DFT results

DFT-r2SCAN run on LaMn5Ge3 (space group Cmcm) finished: electronic DOS at the Fermi energy = 0.56 per eV per atom